At the r2SCANh level, Ag15B16AtO32 (space group P1) shows a computed Eg^SOC of 2.49 eV, a D_calc of 4.40 g/cm^3 and a decomposition energy (negative if stable) of 79 meV/atom.
According to HSE06, PdTi8Sn15O48 (space group Cmm2) has a computed Eg^SOC of 3.20 eV, a D_calc of 6.16 g/cm^3 and a decomposition energy (negative if stable) of 45 meV/atom.
According to HSE06+D3, (NO2)7Pd(NO)(PF6)8 (space group Cm) has a computed Eg^SOC of 2.85 eV, a D_calc of 2.65 g/cm^3 and a decomposition energy (negative if stable) of 21 meV/atom.
At the HSE06 level, Sr4YBi2AlO12 (space group R-3) shows a computed Eg^SOC of 3.17 eV.
According to HSE06, Bi23IrO36 (space group P1) has a computed Eg^SOC of 1.90 eV.
According to HSE06, Gd12Al12O35 (space group Pm) has a computed Eg^SOC of 3.12 eV.
At the HSE06 level, Ba5Bi2Te2 (space group R3) shows a computed Eg^SOC of 1.09 eV.
At the HSE06 level, Sr15Ti16SnO48 (space group R3) shows a computed Eg^SOC of 2.88 eV, a D_calc of 5.16 g/cm^3 and a decomposition energy (negative if stable) of 11 meV/atom.
According to HSE06+D3, Mg7Ga8GeSe12S8 (space group P3m1) has a computed Eg^SOC of 0.89 eV, a D_calc of 4.34 g/cm^3 and a decomposition energy (negative if stable) of 26 meV/atom.
At the HSE06 level, Y23Al8RhO48 (space group P1) shows a computed Eg^SOC of 3.67 eV.
At the r2SCANh level, Ca23GeSb8(BO3)8 (space group P3) shows a computed Eg^SOC of 1.43 eV, a D_calc of 3.45 g/cm^3 and a decomposition energy (negative if stable) of 31 meV/atom.
According to HSE06, Sr3CdSn12O16 (space group P3) has a computed Eg^SOC of 2.41 eV, a D_calc of 5.65 g/cm^3 and a decomposition energy (negative if stable) of 93 meV/atom.
At the HSE06 level, W3MoAs8Te8 (space group R3m) shows a computed Eg^SOC of 0.88 eV.
At the HSE06 level, Y5Bi2InS12 (space group C2/c) shows a computed Eg^SOC of 2.12 eV and a decomposition energy (negative if stable) of 31 meV/atom.
At the HSE06 level, Na3LiBa4Te4F4 (space group P-42m) shows a computed Eg^SOC of 3.29 eV.
At the r2SCANh level, Pb8Ti15MoO40 (space group Cm) shows a computed Eg^SOC of 1.33 eV and a D_calc of 5.93 g/cm^3.
At the HSEsol level, Mg6Cd2InSe9 (space group P1) shows a computed Eg^SOC of 1.16 eV and a decomposition energy (negative if stable) of 69 meV/atom.
At the B3LYP level, TlCu12Al11Te12S12 (space group P1) shows a computed Eg^SOC of 1.89 eV, a D_calc of 4.55 g/cm^3 and a decomposition energy (negative if stable) of 66 meV/atom.
At the HSE06 level, Li4ZnGa2SnO8 (space group P4_32_12) shows a computed Eg^SOC of 5.00 eV.
At the HSE06 level, Bi6Al5IrW6O36 (space group P321) shows a computed Eg^SOC of 2.03 eV.
At the HSE06 level, Cd15PdTe15 (space group Pmn21) shows a computed Eg^SOC of 0.82 eV.
At the HSE06 level, Mg24HgZn7O32 (space group P4/mmm) shows a computed Eg^SOC of 3.68 eV.
According to HSE06, Mg2ZnTe3O12 (space group P2/c) has a computed Eg^SOC of 3.48 eV, a D_calc of 5.75 g/cm^3 and a decomposition energy (negative if stable) of 2 meV/atom.
According to HSE06, Ca6C9H9Br10Cl2 (space group P-3) has a computed Eg^SOC of 3.20 eV.
At the r2SCAN+U level, Y8WMo7O24 (space group P1) shows a computed Eg^SOC of 2.66 eV.
According to r2SCANh, La16In14HfRuO48 (space group P-1) has a computed Eg^SOC of 2.06 eV, a D_calc of 7.29 g/cm^3 and a decomposition energy (negative if stable) of 15 meV/atom.
At the r2SCANh level, Ti4Sn11TeO32 (space group Fmmm) shows a computed Eg^SOC of 2.09 eV, a D_calc of 6.33 g/cm^3 and a decomposition energy (negative if stable) of 48 meV/atom.
At the HSE06 level, Li2TlCa4InO8 (space group I4mm) shows a computed Eg^SOC of 1.01 eV.
At the HSE06 level, Cs8(N3)7(OH) (space group Pmm2) shows a computed Eg^SOC of 4.72 eV.
At the HSE06 level, AuSc18Ga5O36 (space group P-1) shows a computed Eg^SOC of 3.07 eV, a D_calc of 4.65 g/cm^3 and a decomposition energy (negative if stable) of 39 meV/atom.
According to r2SCANh, K7LaIrTa7O24 (space group R3m) has a computed Eg^SOC of 1.32 eV, a D_calc of 7.41 g/cm^3 and a decomposition energy (negative if stable) of 2 meV/atom.
According to HSE06, La4Si2PO8Cl (space group Pnma) has a computed Eg^SOC of 3.06 eV.